r2SCAN+rVV10 on rev-vdW-DF2 geometries run on bare W(110) surface, ordered monolayer of the alcohol C18H38O (R-OH → RO* + ½ H2, R = octadecyl), grafting density 4.04 molecules/nm², 2 per simulation cell (remark: this kind of calculation missed its lab check; such changes were mostly too negative) finished: work function shift ΔΦ on coating = -2.27 eV